D019 Fe<sub>3</sub>Ge, +2.4% [0001] uniaxial strain / DFT-PBEsol / net magnetic moment 1.6 μB per atom [expt.: unstrained Fe3Ge (Ni3Sn type, P63/mmc): saturation moment per atom = 1.43 μB]
HfZr<sub>2</sub>VTe<sub>8</sub> [No. 12] / rev-vdW-DF2 / net magnetic moment 0.1 μB per atom
Co<sub>2</sub>WAl<sub>2</sub> [No. 139] / DFT-PBEsol / net magnetic moment 0.3 μB per atom
Co<sub>3</sub>Ni<sub>4</sub> [No. 139], +2.4% [001] uniaxial strain / DFT-r2SCAN / net magnetic moment 1.2 μB per atom
CoCu5Al [I4mm] / DFT-r2SCAN / net magnetic moment 0.3 μB per atom
Ba<sub>3</sub>IrO<sub>6</sub> [No. 12], ε<sub>biax</sub> = +1.2% in the (010) plane / DFT-r2SCAN (remark: doubtful: two programs disagree under PBEsol) / net magnetic moment 0.3 μB per atom
BaCaMnCoO5 [I4/mmm], -1% uniaxial strain along [001] / optPBE-vdW / net magnetic moment 0.6 μB per atom
Co<sub>2</sub>Pt [No. 12], ferromagnetic configuration / v2-sregTM / net magnetic moment 1.3 μB per atom